Compound	Symmetry	System	Functional	Remark	Isotropic ¹⁰⁷Ag hyperfine coupling a [MHz]	Axial ¹⁰⁷Ag hyperfine coupling b (A∥ = a + 2b) [MHz]
wurtzite ZnO	P63mc, no. 186	complex of Zn-site Ag and Zn-site Li, charge -1, spin 1/2, about Cs symmetry, nucleus: Ag with 4 O at 2.02 to 2.31 Å, part of the defect and with the most spin	PBEsol on HSE06 geometries	transition-metal guests' couplings missed their lab check; the orbital term is left out, and may be large	-48.0	-19.9